First-principles data

Cs2TaOBr3Cl2 (Fmm2) was studied in TM, where its heat of formation equals -1.91 eV/atom.
Within PET-OMat-S (machine-learned potential), intermetallic Gd3PdRh5In3 (Imm2) is found to have a heat of formation of -0.70 eV/atom.
Within GGA-PBEsol, intermetallic W2Ru3Ir3 (Amm2) is found to have a heat of formation of -0.28 eV/atom.
Within r²SCAN, intermetallic Nb2NiPt3 (C2) is found to have a heat of formation of -0.64 eV/atom.
Li2IrSb (F-43m) was studied in r²SCAN, where its heat of formation equals -0.48 eV/atom.
Sn4Si3Ge3 (Cm) was studied in r²SCAN, where its heat of formation equals 0.09 eV/atom.
Within RPA@PBEsol, intermetallic Mn2Fe3 (C2/m) (remark: doubtful: it includes the strain energy of another functional's geometry) is found to have a heat of formation of 0.12 eV/atom.
the cadmium mercury magnesium telluride Cd2HgMgTe4 (Pmm2) was studied in r²SCAN, where its heat of formation equals -0.59 eV/atom.
Within GGA-PBEsol, hexagonal Ni2Si is found to have a heat of formation of -0.58 eV/atom. Experimentally, Ni2Si (anti-PbCl2 type, low-temperature form, Pnma) has a formation enthalpy of -132 kJ/mol (298 K).
the strontium rhodium phosphide SrRhP (P-6m2) was studied in MACE-MPA-0 (machine-learned potential), where its heat of formation equals -0.96 eV/atom.
CsHSe (Pm) was studied in RPA@r²SCAN (remark: doubtful: it includes the strain energy of another functional's geometry), where its heat of formation equals -0.85 eV/atom. As measured, CsHSe (Pm-3m) has a formation enthalpy of -36.7 kcal/mol (298 K).
Within optB88-vdW, the chromium iron scandium nitride CrFe2ScN (P4/mmm) (remark: doubtful: it includes the strain energy of another functional's geometry) is found to have a heat of formation of -0.33 eV/atom.
Within DFT-LDA, AlTi4N2S (P-6m2) is found to have a heat of formation of -1.68 eV/atom.
In2AlBSb4 (Amm2) was studied in GGA-PBEsol, where its heat of formation equals 0.18 eV/atom.
Within GGA-PBEsol, In6AsPS4 (C2/m) is found to have a heat of formation of -0.37 eV/atom.
Within MS2, KLiSnS2 (C2/m) (remark: doubtful: it includes the strain energy of another functional's geometry) is found to have a heat of formation of -1.03 eV/atom.
intermetallic Y10ZnIn (I4/mmm) was studied in HSE, where its heat of formation equals -0.14 eV/atom.
intermetallic Hf4NiZn (Cmmm) was studied in r²SCAN, where its heat of formation equals -0.23 eV/atom.
Within MACE-MPA-0 (machine-learned potential), Nb3HfSi2C6 (P3m1) is found to have a heat of formation of 0.00 eV/atom.
Within PET-OMat-S (machine-learned potential), Ca6Cu2AuBi3 (Immm) is found to have a heat of formation of -0.58 eV/atom.
Within PET-OMat-S (machine-learned potential), the hafnium iron sulfide HfFe5S6 (P-31m) (remark: not the ground state) is found to have a heat of formation of -0.46 eV/atom.
Within r²SCAN+D4, Cs5AgO2Te (P4/mmm) is found to have a heat of formation of -1.13 eV/atom.
Within HSE, MgYAlSn2 (P3m1) is found to have a heat of formation of -0.39 eV/atom.
Within GGA-PBEsol, the gold aluminum sulfide AuAlS2 (P2/c) is found to have a heat of formation of -0.71 eV/atom.
the rubidium yttrium gallium bromide Rb2YGaBr6 (R-3) was studied in revTPSS (remark: doubtful: it includes the strain energy of another functional's geometry), where its heat of formation equals -1.70 eV/atom.
Within SevenNet-0+D3(BJ) (machine-learned potential), Cs3RbCa4As2Sb2 (I4mm) is found to have a heat of formation of -0.81 eV/atom.
Within r²SCAN, FrLiS (Cmcm) is found to have a heat of formation of -1.19 eV/atom.
KPd2H (Fd-3m) was studied in rSCAN (remark: doubtful: it includes the strain energy of another functional's geometry), where its heat of formation equals -0.22 eV/atom.
V3Rh5 (Amm2) was studied in r²SCAN+SOC, where its heat of formation equals -0.39 eV/atom.
MgSiO3 (R3c) was studied in r²SCAN, where its heat of formation equals -2.85 eV/atom. Measurements on MgSiO3 (enstatite, Pbca) find a formation enthalpy of -1545 kJ/mol (298 K).
GaAlBaPo4 (I222) was studied in vdW-DF-cx, where its heat of formation equals -0.58 eV/atom.
Sr2Zn3Ge (R-3m) was studied in optB88-vdW, where its heat of formation equals -0.36 eV/atom.